With PBEsol, we obtain for ordered Lu<sub>2</sub>Te<sub>0.5</sub>S<sub>2.5</sub> (Pm) a speed of sound (longitudinal, polycrystalline) of 3.466 km/s, a v<sub>t</sub> (polycrystal) of 1.878 km/s and an elastic-constant Debye temperature T<sub>D</sub> of 214.9 K.